Within HISS, In3Al2P2As3 (Imm2) is found to have a calculated energy band gap of 1.87 eV.

A neutral vacant Ir site in TiIrO4 (Pmn21) (supercell of 48 atoms) was studied in DFT-HSE06 (remark: doubtful: the average over energy may be far from the value at the Fermi level itself, and can even change the other way), where its density of states N(E) averaged over approximately EF ± 0.4 eV equals 0.179 states/eV per atom.

Within TASK, FeMoO4Cl (P4/nmm) (remark: not the ground state) is found to have a total magnetic moment per atom of 0.71 μ_B/atom.

Within DFT-r2SCAN, substitutional Ge on the O site (site 1 of 3) in γ-Ti3O5 (C2/c) (1 in every 20 substituted) (remark: doubtful: the average over energy may be far from the value at the Fermi level itself, and can even change the other way) is found to have a density of states N(E) averaged over approximately EF ± 0.4 eV of 0.610 states/eV per atom.